[PET-MAD-S 1.6 (machine-learned potential)] Ca1 Cu1 Zn2 (space group R3m): single-crystal elastic constant C44 = 15.15 GPa, Poisson's ratio from the Hill-averaged bulk and shear moduli = 0.295, longitudinal sound velocity vl (polycrystalline) = 4.143 km/s, polycrystalline shear wave velocity = 2.235 km/s, ΘD (elastic) = 275.3 K
[CHGNet 0.3.0+D3(BJ) (machine-learned potential)] F3 O3 Rb3 W1 (space group R3): single-crystal elastic constant C44 = 12.94 GPa, Poisson's ratio from the Hill-averaged bulk and shear moduli = 0.346, longitudinal sound velocity vl (polycrystalline) = 3.155 km/s, polycrystalline shear wave velocity = 1.530 km/s, ΘD (elastic) = 190.8 K